Computed values

* Si(001) with an overlayer of SiO2 (model 2), Si dangling bond (backed by two O and one Si) (charge +1; at the interface; nearest its centre are Si at 0.0 Å, O at 1.6 Å and O at 1.6 Å) in a stack: PBEsol on HSE06 geometries (remark: atoms' shifts narrowly missed their lab check; one small model of the interface; the defect has rebonded away from its first site) defect-induced ΔEB(Si 2p) (initial state, one atom 3.1 Å from the defect center, higher of 2 distinct values there) 0.41 eV, Si 2p ΔBE due to the defect (initial state, single atom, r = 3.2 Å from the defect centre) 0.34 eV, O 1s ΔBE due to the defect (initial state, single atom, r = 3.5 Å from the defect centre) 0.22 eV, Si 2p ΔBE due to the defect (initial state, single atom, r = 3.8 Å from the defect centre) 0.16 eV, Si 2p ΔBE due to the defect (initial state, single atom, r = 3.9 Å from the defect centre) 0.18 eV, defect-induced chemical shift of the silicon 2p binding energy (initial state, one atom, lower-valued of 2 environments at 4.0 Å from the defect centre) 0.04 eV